Computed values

lead chloride iodide (Pnma, #62) | PBE | magnetization M 0.00 μB/atom
Li7Sn2 (Cmmm) | r2SCAN | magnetization M 0.00 μB/atom
Na₂FeOS (P4/mmm, #123) | r2SCAN | magnetization M 0.00 μB/atom
Th₃Pt₃Bi₄ (I4̄3d, #220) | r2SCAN | magnetization M 0.00 μB/atom
CrAu₂ (C2/m, #12) | r2SCAN | magnetization M 0.00 μB/atom
KSi₃O₂N₃ (R3, #146) | r2SCAN | magnetization M 0.00 μB/atom
Cr₂B₂O₅ (Cmmm, #65) | r2SCAN+U | magnetization M 0.00 μB/atom
CeCo₄B (P6/mmm, #191) | PBE | magnetization M 0.39 μB/atom [experimental value: saturation moment per atom 0.298 μB (CeCo4B type)]
Sr₂Bi₂O₄Te (I4₁/amd, #141) | r2SCAN+rVV10 | magnetization M 0.00 μB/atom
Na₃UO₄ (Cmmm, #65) | r2SCAN+U | magnetization M 0.00 μB/atom
potassium sulphide (Fm3̄m, #225) | r2SCAN | magnetization M 0.00 μB/atom
BeIF (P21/c) | r2SCAN+rVV10 | magnetization M 0.00 μB/atom
praseodymium cobaltite (P6₃mc, #186) | PBE (remark: 4f moments left out) | magnetization M 0.00 μB/atom
Ti₃MoAl₄ (I4/mmm, #139) | r2SCAN | magnetization M 0.00 μB/atom
lithium metasilicate (C2/m, #12) | HSE06 | magnetization M 0.00 μB/atom
SrCa₂P₂ (P3̄m1, #164) | LAK | magnetization M 0.00 μB/atom